Crystal	Symmetry	Functional	Nearest-neighbour V–Cl distance [Å]	Nearest-neighbour Mn–Cl distance [Å]	Nearest-neighbour Na–Cl distance [Å]
Cl6 Mn1 Na1 V1	P-31c, No. 163	r²SCAN+U	2.40	2.54	2.82